1. Li2MnSnS4 (Pna21), 119Sn Mössbauer spectrum: r2SCAN isomer shift (IS) at the Sn site relative to CaSnO<sub>3</sub> or SnO<sub>2</sub> 1.31 mm/s, ΔE<sub>Q</sub>(Sn) -0.07 mm/s, EFG V<sub>zz</sub> (Sn) 0.88 ×10²¹ V/m², (V<sub>xx</sub> − V<sub>yy</sub>)/V<sub>zz</sub> at the Sn site 0.39